First-principles data

At the PBEsol level, the (100) surface of Zn4Se2TeS [I-42m] (14.2 Å film) shows a surface energy of 0.86 J/m².
At the PW91 level, the (110) surface of Zr2CN [P4/mmm] (13.8 Å film) (remark: doubtful: it includes the strain energy of another functional's geometry) shows a surface energy of 1.41 J/m².
According to TPSS, the (100) face of orthorhombic Al<sub>2</sub>As<sub>2</sub>BSb [No. 44] (film thickness 3.9 Å) (remark: doubtful: it includes the strain energy of another functional's geometry) has a surface energy of 0.58 J/m².
According to MACE-MPA-0 (machine-learned potential), the (010) face of orthorhombic CrN<sub>3</sub>TiZr [No. 44] (film thickness 4.4 Å) has a surface energy of 1.27 J/m².
According to SevenNet-l3i5 (machine-learned potential), the (11-20) face of trigonal ClMg<sub>2</sub>P [No. 156] (film thickness 9.9 Å) has a surface energy of 0.54 J/m².
According to PBEsol, the (010) face of orthorhombic NiPtW [No. 44] (film thickness 7.5 Å) has a surface energy of 3.32 J/m².
According to EAM (force field), the (100) surface of W2Mo5 [C2/m] (9.4 Å film) has a surface energy of 3.17 J/m².
According to EAM (force field), the (001) surface of bcc Fe [Im-3m] (18.5 Å film) has a surface energy of 1.79 J/m². Measurements on Fe (bcc, Im-3m) find a mean surface energy of 2.1 J/m².
At the PET-OMAD-S (machine-learned potential) level, the (010) surface of PtPdGeSi [Pmc21] (6.1 Å film) shows a surface energy of 1.68 J/m².
According to SevenNet-l3i5 (machine-learned potential), the (010) surface of TaWGeSi3 [Amm2] (9.2 Å film) has a surface energy of 1.34 J/m².
At the revPBE level, the (100) surface of CuSe2 [Pnnm] (7.6 Å film) (remark: doubtful: it includes the strain energy of another functional's geometry) shows a surface energy of 0.36 J/m².
At the PET-OMat-S (machine-learned potential) level, the (001) face of rock-salt SbY (film thickness 18.3 Å) shows a surface energy of 0.52 J/m².
At the PET-OMat-S (machine-learned potential) level, the (11-20) face of trigonal As<sub>2</sub>BGa [No. 156] (film thickness 7.4 Å) shows a surface energy of 0.32 J/m².
According to PBE, the (0001) face of Te-I (film thickness 7.9 Å) has a surface energy of 0.56 J/m².
According to vdW-DF-C09, the (110) surface of zinc-blende GaP [F-43m] (13.5 Å film) (remark: doubtful: it includes the strain energy of another functional's geometry) has a surface energy of 1.04 J/m². Measurements on the (110) surface of GaP (F-43m) find a surface energy of 0.94 J/m² ((110) face, fracture energy, fracture experiments).
At the PBEsol level, the (010) face of orthorhombic HfO<sub>8</sub>TiW<sub>2</sub> [No. 65] (film thickness 6.9 Å) shows a surface energy of 0.98 J/m².